Q: What does r2SCAN, against HSE06's band edges give for manganese replacing scandium in cubic Sc5La3O12 [Ia-3d, No. 230]?
A: The defect's donor level, below the conduction-band bottom is 2.59 eV, the defect's acceptor level, above the valence-band top is 3.00 eV and the defect's deepest level, from the nearer band edge is 2.59 eV.

Q: What does r2SCAN, against HSE06's band edges give for a lithium interstitial in scheelite-type barium molybdate [I41/a, No. 88]?
A: The defect's donor level, below the conduction-band bottom is 1.63 eV and the defect's deepest level, from the nearer band edge is 1.63 eV.

Task: estimate the a hydrogen-like model (on r2SCAN+rVV10's band mass) result for an aluminum interstitial in triclinic TeSe [P1, No. 1] (remark: a hydrogen-like estimate).
Answer: defect's donor level, below the conduction-band bottom 0.00 eV

Q: What does r2SCAN, against HSE06's band edges give for a hydrogen interstitial in rhombohedral Al4B6O15 [R3, No. 146]?
A: The defect's donor level, below the conduction-band bottom is 3.84 eV, the defect's deepest level, from the nearer band edge is 3.84 eV, the defect's acceptor level, above the valence-band top is 3.93 eV and the formation energy of interstitial H⁺ at the valence-band top is -2.02 eV.

Q: What does r2SCAN, against HSE06's band edges give for interstitial Ni in Cu2ZnSnS4 [I-42m]?
A: The defect's donor level, below the conduction-band bottom is 0.51 eV and the defect's deepest level, from the nearer band edge is 0.51 eV.

Q: What does r2SCAN, against HSE06's band edges give for nickel replacing indium in bixbyite indium(III) oxide [Ia-3, No. 206]?
A: The defect's donor level, below the conduction-band bottom is 0.93 eV, the defect's acceptor level, above the valence-band top is 2.03 eV, the defect's deepest level, from the nearer band edge is 0.93 eV, the peak of the defect's emission is 0.95 eV and the defect's classical barrier to capture is 0.32 eV.

Q: What does r2SCAN, against HSE06's band edges give for copper replacing gallium in cubic ordered Ga0.25Al0.75P [P-43m, No. 215]?
A: The defect's donor level, below the conduction-band bottom is 2.14 eV, the defect's acceptor level, above the valence-band top is 0.82 eV, the defect's deepest level, from the nearer band edge is 0.98 eV, the peak of the defect's emission is 1.16 eV and the defect's classical barrier to capture is 1.98 eV.

Q: What does r2SCAN, against HSE06's band edges give for interstitial Be in LaNb7O12 [P21/c]?
A: The defect's donor level, below the conduction-band bottom is 0.05 eV and the defect's deepest level, from the nearer band edge is 0.06 eV.

Task: estimate the r2SCAN, against HSE06's band edges result for rhenium replacing copper in orthorhombic Cu2GeTeS2 [Imm2, No. 44].
Answer: defect's donor level, below the conduction-band bottom 0.67 eV, defect's acceptor level, above the valence-band top 0.82 eV and defect's deepest level, from the nearer band edge 0.34 eV

Task: estimate the r2SCAN, against HSE06's band edges result for Ge on As's site in MgHgSi2As4 [I-4].
Answer: defect's donor level, below the conduction-band bottom 1.38 eV, defect's deepest level, from the nearer band edge 0.55 eV, defect's acceptor level, above the valence-band top 0.55 eV, defect's classical barrier to capture 0.58 eV and peak energy of the acceptor's emission 0.71 eV

Q: What does a hydrogen-like model (on r2SCAN+rVV10's band mass) give for a zinc interstitial in tetragonal SrSbSe2F [P4/nmm, No. 129] (remark: a hydrogen-like estimate)?
A: The defect's donor level, below the conduction-band bottom is 0.00 eV and the defect's deepest level, from the nearer band edge is 0.00 eV.

Task: estimate the r2SCAN+rVV10, against HSE06's band edges result for interstitial Zn in Ag3InGa2Se6 [I-4].
Answer: defect's donor level, below the conduction-band bottom 0.23 eV and defect's deepest level, from the nearer band edge 0.23 eV